First-principles data

Task: estimate the HSEsol result for neutral Nb_Ti in GaMoNbTi (P4mm) (supercell size: 32 atoms).
Answer: density of states within about 0.4 eV of the Fermi energy 0.344 states/eV per atom

Q: What does LDA give for Ge2Ni3Ti (P6_3/mmc)?
A: The density of states within about 0.4 eV of the Fermi energy is 0.716 states/eV per atom.

Q: What does PBEsol give for the Fe2Pt (001) surface (I4_1/amd) (11.3 Å thick)?
A: The work function is 4.95 eV.

Task: estimate the PET-OMat-S (machine-learned potential) result for the (010) surface of La3RuTe (C2/m) (8.6 Å film).
Answer: surface energy σ 0.62 J m⁻²

In experiments on O2Sn (P42/mnm), the band gap is 3.6 eV (n-type).
Task: estimate the DD-r²SCANH result for rutile O2Sn (P4_2/mnm).
Answer: calculated largest gap near E_F 3.984 eV and calculated HOMO-LUMO gap 3.984 eV

Task: estimate the OFR2 result for neutral V_Pb in NbO3Pb (Pm-3m) (supercell size: 40 atoms).
Answer: density of states within about 0.4 eV of the Fermi energy 0.328 states/eV per atom

Task: estimate the PBEsol result for Hf6TiZr2 (Amm2).
Answer: E_f 0.04 eV per atom

Task: estimate the PBEsol result for the AlCu6Y2 (10-10) surface (P-3m1) (13.9 Å thick).
Answer: work function 3.26 eV

Q: What does r²SCAN give for Ge substituting for P (site 2 of 5) in InAl5P5Sb (Cm) (1 in 15) (remark: doubtful)?
A: The net spin magnetisation per cell is 0.221 Bohr magnetons and the maximum site-projected spin moment is 0.034 Bohr magnetons.

Task: estimate the MGGAC result for Zn_Co (site 4 of 4) in Co8Ge5Si3 (R3) (sublattice concentration 1/16).
Answer: density of states within about 0.4 eV of the Fermi energy 0.384 states/eV per atom

Task: estimate the PBEsol result for the Ni2RhTe6 (11-20) surface (P-31m) (13.4 Å thick).
Answer: surface energy σ 0.71 J m⁻²

Task: estimate the r²SCAN+rVV10 result for neutral V_Ni (next to 8 Ni and 4 Sb) in InNi6Sb (P4/mmm) (32-atom supercell, elemental reference states).
Answer: formation energy 0.86 eV